Task: estimate the r²SCAN result for GaMnGe in No. 139.
Answer: resistivity times mean free path along worst axis 13.6 ×10⁻¹⁶ Ω m² and spin polarisation of current 27 %

Task: estimate the r²SCAN result for orthorhombic Ba2SiO4 in No. 62.
Answer: gap slope with pressure 39.9 meV/GPa, calculated gap slope with log volume -3.16 eV, calculated least direct gap slope with log volume -3.20 eV and hydrostatic bulk modulus 79.1 GPa

Q: What does r²SCAN give for Ga2ZnLa3 in No. 123?
A: The field gradient Vzz (Zn) is 1.24 ×10²¹ V/m², the field gradient's asymmetry (Zn) is 0.00, the quadrupole coupling size (Zn) is 3.67 MHz, the highest NQR line (Zn) is 1.10 MHz, the field gradient Vzz (Ga) is -3.06 ×10²¹ V/m² and the field gradient's asymmetry (Ga) is 0.00.

Task: estimate the r2SCAN+rVV10 result for C10H9BrCuNS in No. 2.
Answer: mean electron mass 9.30 electron masses